[r²SCAN] MoSiC2 in P1: mean density of states in a window of roughly ±0.4 eV centred on EF = 0.349 states/eV per atom